| formula | space group | case | theory | remark | mean electron mass [electron masses] |
|---|---|---|---|---|---|
| monoclinic MgLi<sub>2</sub>SiSTe<sub>3</sub> | Cm | - | LDA | - | 0.35 |
| monoclinic HfTeSe<sub>4</sub> | P2/m | - | r2SCAN+D3(BJ) | - | 0.19 |
| cubic Li<sub>8</sub>TeS<sub>3</sub> | Pm-3m | - | r2SCAN | - | 0.39 |
| MgAg2SiS4 | I-42m | - | PBEsol | - | 0.22 |
| CaSb2O4 | C2/m | - | HISS | - | 0.92 |
| Ba4TeSe3 | Im-3m | - | r2SCAN | - | 0.34 |
| triclinic Cd<sub>4</sub>ZnSe<sub>2</sub>S<sub>3</sub> | P1 | - | PBEsol+D3(BJ) | - | 0.10 |
| Sr2CaMgCl8 | Immm | - | rSCAN | - | 0.57 |
| orthorhombic MgCd<sub>2</sub>ZnTe<sub>2</sub>S<sub>2</sub> | Cmm2 | - | SCAN+rVV10 | - | 0.15 |
| Na4AlGaF10 | C2/m | - | PBEsol | doubtful: it relaxed to a cell whose proportions differ from the given one's by over 8% | 0.59 |
| monoclinic ZnGa<sub>2</sub>Se<sub>3</sub>Te | C2 | - | SCAN | - | 0.17 |
| monoclinic Pt<sub>3</sub>SeS<sub>5</sub> | Cm | - | r2SCAN+D3(BJ) | doubtful | 0.28 |
| triclinic ZrSe<sub>2</sub>Br<sub>2</sub> | P-1 | - | rVV10 | doubtful | 1.70 |
| Mg2HgZnSe2S2 | C2 | - | WC | - | 0.15 |
| WMo4S4Se6 | Cm | sheet, 1 layer | LDA | - | 0.47 |
| HfZrS6 | Pm | - | r2SCAN+D3(BJ) | - | 0.74 |
| GaAlBAs3 | Imm2 | - | PBEsol | doubtful | 0.33 |
| monoclinic MgCd<sub>3</sub>Zn<sub>2</sub>Te<sub>5</sub>Se | Cm | - | PBEsol | - | 0.09 |
| orthorhombic CaMg<sub>2</sub>S<sub>3</sub> | Immm | - | SCAN+rVV10 | - | 0.45 |
| monoclinic SbSeCl | P2<sub>1</sub>/m | freestanding sheet, 1-layer-thick film | rVV10 | - | 0.27 |
| rhombohedral Pb<sub>2</sub>Cd<sub>2</sub>SnSe<sub>5</sub> | R-3m | - | LAK | - | 0.20 |
| Sr3CaSn2O8 | Amm2 | - | WC | - | 0.35 |
| ZrSnS4 | Imma | - | PBEsol | doubtful: the result may have an error that comes from the set-up or the analysis | 0.29 |
| rhombohedral FrCrSe<sub>2</sub> | R-3m | - | PBEsol | doubtful | 0.29 |